| Compound | Symmetry | Case | Theory | Result |
|---|---|---|---|---|
| Ag4Zn3 | Cmmm | neutral Zn vacancy, 28-atom cell | DFT (r2SCAN) | DOS near EF (about ±0.4 eV) 0.292 states/eV per atom |
| Mg2TiIn3S8 | R-3m | Bi substituting for Mg, 1 in 4 | DFT (PBEsol) | DOS near EF (about ±0.4 eV) 0.315 states/eV per atom; spin polarization ratio near the Fermi energy 49.05 %; total spin moment per cell 2.568 μB; maximum local spin moment 0.830 μB |
| tetragonal CoTi₂Si₂ | P4/mbm | neutral vacant Ti site, 30-atom supercell | HSE12s | DOS near EF (about ±0.4 eV) 0.307 states/eV per atom |
| MnFeAlB2 | C2/m | - | PBEsol+SOC | DOS near EF (about ±0.4 eV) 0.515 states/eV per atom; maximum local spin moment 1.026 μB; maximum absolute site-resolved orbital moment m_orb 0.008 μB |
| hexagonal Hf₂Mo₃Si | P6₃/mmc | - | HISS | DOS near EF (about ±0.4 eV) 0.566 states/eV per atom |
| orthorhombic Nb₁₂Pd₃In | Pmmm | neutral vacant Pd site (site 2 of 2), 32-atom supercell | mBEEF | DOS near EF (about ±0.4 eV) 1.065 states/eV per atom |
| Ta3Re3S11Cl | P-1 | far pair | r²SCAN+D3(BJ) | DOS near EF (about ±0.4 eV) 0.228 states/eV per atom; E_int of the pair (< 0 for attraction) 0.112 eV |
| tetragonal Ag₁₂Zn₃Ga | P4/mmm | neutral Zn-on-Ag antisite defect (site 1 of 5), 32-atom supercell | DFT (r2SCAN) | DOS near EF (about ±0.4 eV) 0.296 states/eV per atom |
| hexagonal CaPd₂Sn | P6₃/mmc | neutral vacant Pd site, 32-atom supercell | r²SCAN+rVV10 | DOS near EF (about ±0.4 eV) 0.485 states/eV per atom |
| orthorhombic La₂PdCu₃Sn₄ | C222 | substitutional Bi impurity at the Sn site (site 2 of 3), substitution level 1/12 | DFT (r2SCAN) | DOS near EF (about ±0.4 eV) 0.414 states/eV per atom |
| tetragonal MnIr₂Al₃ | P4/mmm | substitutional Hg impurity at the Al site (8-fold site), substitution level 1/12 | HSEsol | DOS near EF (about ±0.4 eV) 0.266 states/eV per atom; spin polarization ratio near the Fermi energy -46.28 %; total spin moment per cell 13.69 μB; maximum local spin moment 3.686 μB |
| tetragonal MgZrGa₂ | P4/mmm | - | MGGAC | DOS near EF (about ±0.4 eV) 0.284 states/eV per atom |
| tetragonal V₂MoRu | P4/mmm | neutral vanadium-on-Ru antisite defect, 32-atom supercell | vdW-DF2 | DOS near EF (about ±0.4 eV) 0.693 states/eV per atom |
| triclinic AlTaSe₂S₂ | P-1 | - | DFT-LDA | DOS near EF (about ±0.4 eV) 0.215 states/eV per atom |
| Co6Ni7Cu | P3m1 | - | PBEsol+SOC | DOS near EF (about ±0.4 eV) 1.176 states/eV per atom; maximum local spin moment 1.690 μB; maximum absolute site-resolved orbital moment m_orb 0.072 μB |
| MgLaCu2Al | I-4m2 | Ba substituting for La, 1 in 5 | v2-sregTM | DOS near EF (about ±0.4 eV) 0.734 states/eV per atom |
| tetragonal SrMgGaGe₂ | I-4m2 | neutral vacant Ge site, 25-atom supercell | DFT (PBEsol) | DOS near EF (about ±0.4 eV) 0.293 states/eV per atom |
| trigonal ZrV₃Mo₂N₆ | P3m1 | substitutional Cr impurity at the Mo site (site 1 of 2), 16.7% Cr doping | HSEsol | DOS near EF (about ±0.4 eV) 0.358 states/eV per atom |
| orthorhombic Y₃C | Immm | - | hybrid DFT (HSE06) | DOS near EF (about ±0.4 eV) 0.814 states/eV per atom |
| hexagonal ZrZn₃ | P6₃/mmc | - | DFT (r2SCAN) | DOS near EF (about ±0.4 eV) 0.376 states/eV per atom |
| BaCu2In | R-3m | neutral Cu vacancy, 32-atom cell | HISS | DOS near EF (about ±0.4 eV) 0.444 states/eV per atom |
| hexagonal Ti₄C₃Sb | P6₃/mmc | substitutional N impurity at the C site (site 2 of 2), 16.7% N doping | revTPSS | DOS near EF (about ±0.4 eV) 0.474 states/eV per atom |
| monoclinic Ta₅TiC₅Si | Cm | substitutional O impurity at the C site (site 4 of 5), 20% O doping | hybrid DFT (HSE06) | DOS near EF (about ±0.4 eV) 0.271 states/eV per atom |
| monoclinic Mg₅Rh₆P | C2/m | substitutional Fe impurity at the Rh site (13-fold site), substitution level 1/12 | DFT (r2SCAN) | DOS near EF (about ±0.4 eV) 0.290 states/eV per atom; spin polarization ratio near the Fermi energy -10.47 %; total spin moment per cell 3.463 μB; maximum local spin moment 3.197 μB |
| NbWS4 | P1 | neutral Nb vacancy, 36-atom cell | r²SCAN+D3(BJ) | DOS near EF (about ±0.4 eV) 0.481 states/eV per atom |
| tetragonal ZrPt₆Cu | P4/mmm | neutral Cu-on-Pt antisite defect (next to 4 Cu and 8 Pt), 32-atom supercell | DFT (r2SCAN) | DOS near EF (about ±0.4 eV) 0.727 states/eV per atom |
| tetragonal Pt₉CuIn₂ | P4/mmm | - | r²SCAN+SOC | DOS near EF (about ±0.4 eV) 0.790 states/eV per atom |
| tetragonal SrRu₂BGe₂ | P4/mmm | substitutional Ba impurity at the Sr site, substitution level 1/4 | DFT (PBEsol) | DOS near EF (about ±0.4 eV) 0.405 states/eV per atom |
| TaMo | P4/nmm | neutral O interstitial, 32-atom cell | r²SCAN+rVV10 | DOS near EF (about ±0.4 eV) 0.630 states/eV per atom |
| AlSnS2 | R-3m | - | vdW-DF-C09 | DOS near EF (about ±0.4 eV) 0.227 states/eV per atom |
| cubic RhPtCuAl | F-43m | substitutional Ag impurity at the Cu site, substitution level 1/8 | DFT (PBEsol) | DOS near EF (about ±0.4 eV) 0.435 states/eV per atom |
| orthorhombic ZrMoN₂ | Pnma | substitutional C impurity at the N site (next to 3 Mo and 3 Zr), substitution level 1/16 | DFT (PBEsol) | DOS near EF (about ±0.4 eV) 0.290 states/eV per atom |